MnRb$_6$S$_4$ (P6$_3$mc) / r2SCAN+rVV10 / hole mass (in the ab plane): 44 m_e / hole mass (along c): 5.0 m_e